Computed values

formula & case & functional & remark & initial-state Ga 1s binding-energy shift (relative to its element's mean in the defect-free film) [eV] & initial-state Ga 1s binding-energy shift (relative to the same atom without the defect) [eV] \\
\hline
amorphous indium gallium zinc oxide with an atomic ratio of In:Ga:Zn = 2:3:1 & Ga atom (bonded to 4 O; 3.50 Å from the defect) at interstitial H (charge +1; as a hydroxyl; nearest metals Ga at 2.4 Å, Ga at 2.5 Å, In at 2.7 Å, Ga at 2.9 Å and Ga at 3.0 Å) & r²SCAN & not checked against measurements; a learned potential made the glass; without the cell's charged background, about 0.2 eV higher per unit of positive charge; with the core hole its sign may differ & 0.54 & 0.00 \\
amorphous Ga2O3 & Ga atom (bonded to 4 O; 2.63 Å from the defect) at an O vacancy holding one H (charge +1; as H on metal; the missing O was bonded to 3 Ga; nearest metals Ga at 1.6 Å, Ga at 2.8 Å, Ga at 3.0 Å, Ga at 3.1 Å and Ga at 3.3 Å) & r²SCAN & not checked against measurements; a learned potential made the glass; without the cell's charged background, about 0.2 eV higher per unit of positive charge; with the core hole its sign may differ & -0.27 & -0.01 \\